monoclinic Cu2Te2Se5 (space group No. 12)
functional: r²SCAN+rVV10
average Cu Bader charge: 0.44 e
average Te Bader charge: 0.69 e
average Se Bader charge: -0.45 e

orthorhombic BaNiF4 (space group No. 36)
functional: r²SCAN+U
average Ba Bader charge: 1.74 e
average Ni Bader charge: 1.48 e
average F Bader charge: -0.81 e

Ba2CaCuSb2F14 (space group C2/c)
functional: r²SCAN+U
average Ba Bader charge: 1.76 e
average Ca Bader charge: 1.71 e
average Cu Bader charge: 1.40 e
average Sb Bader charge: 2.24 e
average F Bader charge: -0.79 e

rhombohedral Ti6Cr7 (space group No. 166)
functional: r2SCAN
average Ti Bader charge: 0.89 e
average Cr Bader charge: -0.76 e

LaPO4 (space group P21/c)
functional: r2SCAN
average La Bader charge: 2.32 e
average P Bader charge: 3.87 e
average O Bader charge: -1.55 e

KAcNb6Cl18 (space group R3)
functional: r²SCAN+rVV10
average K Bader charge: 0.90 e
average Ac Bader charge: 2.28 e
average Nb Bader charge: 1.39 e
average Cl Bader charge: -0.64 e

monoclinic Rb2MgZr2Se6 (space group No. 12)
functional: r²SCAN+rVV10
average Rb Bader charge: 0.81 e
average Mg Bader charge: 1.69 e
average Zr Bader charge: 2.09 e
average Se Bader charge: -1.25 e

orthorhombic ordered Ba0.5Sr3.5CoFe3O12 (space group No. 38)
functional: r²SCAN+U
average Ba Bader charge: 1.57 e
average Sr Bader charge: 1.64 e
average Co Bader charge: 1.76 e
average Fe Bader charge: 1.96 e
average O Bader charge: -1.18 e